Calculated properties

## Ta4W3Mo4 (110) (space group C2/m, #12), 8.9 Å thick film
PBEsol+DMFT results
maximum PM-phase persistent d-shell moment: 0.115 μB
maximum instantaneous local moment of a d shell: 1.797 μB
QP mass enhancement: 1.043

## HMnOCl (space group Cmc21, #36), Al substituting for Mn (AlMn), site fraction 1/8
PBEsol+DMFT results
maximum PM-phase persistent d-shell moment: 4.869 μB
maximum instantaneous local moment of a d shell: 4.882 μB

## Ba2LaRuO6 (space group R-3, #148), Pt substituting for Ru (PtRu), site fraction 1/4
PBEsol+DMFT results
remark: not the ground state
maximum PM-phase persistent d-shell moment: 2.345 μB
maximum instantaneous local moment of a d shell: 2.670 μB

## Ir8Co (space group I4/mmm), neutral Ir vacancy (next to 1 Co and 11 Ir), 27-atom cell
PBEsol+DMFT results
maximum PM-phase persistent d-shell moment: 0.482 μB
maximum instantaneous local moment of a d shell: 1.579 μB

## chalcopyrite AgGaS2 (space group I-42d, #122), Cu substituting for Ga (CuGa), site fraction 1/8
PBEsol+DMFT results
maximum PM-phase persistent d-shell moment: 0.009 μB
maximum instantaneous local moment of a d shell: 0.232 μB

## BaLaTi2O6 (space group P4/mmm, #123), neutral O-site vacancy (VO) (site 2 of 3), 30-atom simulation cell
PBEsol+DMFT results
maximum PM-phase persistent d-shell moment: 0.279 μB
maximum instantaneous local moment of a d shell: 1.300 μB

## Mo2V2S7Se (space group P3m1), Sc substituting for Mo (site 1 of 2), 1 in 6
PBEsol+DMFT results
maximum PM-phase persistent d-shell moment: 0.572 μB
maximum instantaneous local moment of a d shell: 1.856 μB

## VOF2 (space group Imm2, #44), two-dimensional structure, 3-layer
PBEsol+DMFT results
maximum PM-phase persistent d-shell moment: 1.057 μB
maximum instantaneous local moment of a d shell: 1.562 μB

## Mg2IrCuO6 (space group R3, #146), Cd substituting for Cu (CdCu), site fraction 1/4
PBEsol+DMFT results
maximum PM-phase persistent d-shell moment: 0.261 μB
maximum instantaneous local moment of a d shell: 0.930 μB

## RbAg2FeV2O8 (space group P-3, #147), neutral Rb antisite on the Ag site (Rb_Ag), 42-atom simulation cell
PBEsol+DMFT results
remark: not the ground state
maximum PM-phase persistent d-shell moment: 4.640 μB
maximum instantaneous local moment of a d shell: 4.678 μB

## MnAsS4, Ge substituting for As (GeAs) in a sheet, site fraction 1/6
PBEsol+DMFT results
maximum PM-phase persistent d-shell moment: 2.567 μB
maximum instantaneous local moment of a d shell: 2.917 μB

## MoNCl3 (space group P-1), neutral Mo vacancy (site 2 of 2), 40-atom cell
PBEsol+DMFT results
maximum PM-phase persistent d-shell moment: 0.063 μB
maximum instantaneous local moment of a d shell: 1.665 μB

## NiO (space group R-3m, #166), Hf substituting for Ni (HfNi), site fraction 1/14
PBEsol+DMFT results
maximum PM-phase persistent d-shell moment: 1.888 μB
maximum instantaneous local moment of a d shell: 1.917 μB

## CoNiIn12 (space group I4/mmm)
PBEsol+DMFT results
maximum PM-phase persistent d-shell moment: 0.324 μB
maximum instantaneous local moment of a d shell: 1.427 μB
QP mass enhancement: 1.204

## CdIn2O4 (space group I41/amd), Co substituting for Cd, 1 in 4
PBEsol+DMFT results
maximum PM-phase persistent d-shell moment: 2.904 μB
maximum instantaneous local moment of a d shell: 2.922 μB

## K2H2Co3V2O10 (space group C2/m, #12)
PBEsol+DMFT results
maximum PM-phase persistent d-shell moment: 2.823 μB
maximum instantaneous local moment of a d shell: 2.857 μB